| Crystal | System | Theory | Remark | Result |
|---|---|---|---|---|
| the reaction O3* → O2* + O* on Ir(111) precovered with 2.5 Me-amd per nm² | 1.61 nm² cell, Me-amd: N,N'-dimethylacetamidinate | rev-vdW-DF2 | this method missed its lab check on clean surfaces' barriers; an adsorbed state may be short-lived; no saddle was found on the path | ΔE from the separately adsorbed products to the top of the proposed path 2.16 eV |
| the reaction SiH2I2* → SiHI2* + H* on Si-terminated TaSi2(10-12) precovered with 7.9 Br per nm² | 1.53 nm² cell | rev-vdW-DF2 | this method missed its lab check on clean surfaces' barriers; the surface itself rearranges; the layer has a lower arrangement that the search missed; the layer rearranges into a higher form than its reference, and a lower one may exist; may include a further rebuilding of the surface; the barrier may be far too high, as the top wasn't joined to the reactant; no saddle, as the path falls straight to the products | ΔE from the separately adsorbed products to the top of the proposed path 1.57 eV |
| Al(CH3)3(ads) → Al(CH3)2(ads) + CH3(ads) on the Al-terminated (110) surface of Al3Ti at a N(CH3)2 precoverage of 3.6 nm⁻² | supercell area of 1.4 nm² | RPBE//rev-vdW-DF2 | the layer rearranges into a higher form than its reference, and a lower one may exist; an adsorbed state may be short-lived; the barrier may be far too high, as the top wasn't joined to the reactant; no saddle, as the path falls straight to the products; further bonds break past the saddle | ΔE from the separately adsorbed products to the top of the proposed path 1.16 eV |
| elementary step SiH3Cl* → SiH2Cl* + H* on the Ni/Si-terminated NiSi(111) surface precovered by 1.3 iPr-amd nm⁻² | 1.54 nm² cell, iPr-amd: N,N'-diisopropylacetamidinate | r²SCAN+rVV10//rev-vdW-DF2 | the same calculation in rev-vdW-DF2 missed its lab check on clean surfaces' barriers; getting through the layer probably has a higher barrier; no saddle, as the path falls straight to the products; the top lies below the separated reactants or products | ΔE from the separately adsorbed products to the top of the proposed path 1.19 eV; highest energy on the proposed pathway, relative to the vapour-phase reactant -0.57 eV |
| SiH3CH3(ads) → SiH2CH3(ads) + H(ads) on WSi2(112) (tetragonal, Si termination, W precoverage 18.5 nm⁻²) | supercell area of 1.24 nm² | RPBE//rev-vdW-DF2 | an adsorbed state may be short-lived; the barrier may be far too high, as the path may not begin at the reactant's lowest pose; the layer is metastable; the barrier may be far too high, as the top wasn't joined to the reactant; no saddle, as the path falls straight to the products | ΔE from the separately adsorbed products to the top of the proposed path 1.66 eV |
| the reaction MoF4* → MoF3* + F* on Si-terminated Mo3Si(110) precovered with 17.7 Si per nm² | 1.35 nm² cell | r²SCAN+rVV10//rev-vdW-DF2 | the same calculation in rev-vdW-DF2 missed its lab check on clean surfaces' barriers; an adsorbed state may be short-lived; the surface itself rearranges; the search may have missed a lower arrangement of the layer; no saddle, as the path falls straight to the products; the top lies below the separated reactants or products | ΔE from the separately adsorbed products to the top of the proposed path 1.34 eV |
| SiH2I2* → SiH2I* + I* on Si-terminated CoSi2(111) with 4.0 Cp nm⁻² preadsorbed | supercell area of 1.49 nm² | rev-vdW-DF2 | this method missed its lab check on clean surfaces' barriers; the layer rearranges into a higher form than its reference, and a lower one may exist; the layer has a lower arrangement that the search missed; a lower path may have been missed; no saddle, and the path may rise further | ΔE from the separately adsorbed products to the top of the proposed path 1.39 eV |
| the reaction Al(CH3)3* → Al(CH3)2* + CH3* on Al/Co-terminated CoAl(110) precovered with 14.3 Al per nm² | 0.91 nm² cell | optB88-vdW//rev-vdW-DF2 | the same calculation in rev-vdW-DF2 missed its lab check on clean surfaces' barriers; an adsorbed state may be short-lived; no saddle, as the path falls straight to the products; DFT didn't follow the whole path; the top lies below the separated reactants or products | ΔE from the separately adsorbed products to the top of the proposed path 0.25 eV |
| the reaction Si3H8* → SiH3SiH2* + SiH3* on Si-terminated NiSi2(111) precovered with 8.7 Cl per nm² | 1.15 nm² cell | r²SCAN+rVV10//rev-vdW-DF2 | the same calculation in rev-vdW-DF2 missed its lab check on clean surfaces' barriers; the surface itself rearranges; the layer rearranges into a higher form than its reference, and a lower one may exist; an adsorbed state may be short-lived; no saddle, and the path may rise further | ΔE from the separately adsorbed products to the top of the proposed path 1.47 eV |
| decomposition of Si3H8* to SiH3SiHSiH3* + H* over silicon-terminated NbSi2(10-12) with preadsorbed bromine (6.5 atoms/nm²) | supercell area of 1.53 nm² | r²SCAN+rVV10//rev-vdW-DF2 | the same calculation in rev-vdW-DF2 missed its lab check on clean surfaces' barriers; the surface itself rearranges; the layer rearranges into a higher form than its reference, and a lower one may exist; an adsorbed state may be short-lived; the barrier may be far too high, as the top wasn't joined to the reactant; getting through the layer probably has a higher barrier; no saddle, as the path falls straight to the products | ΔE from the separately adsorbed products to the top of the proposed path 1.05 eV |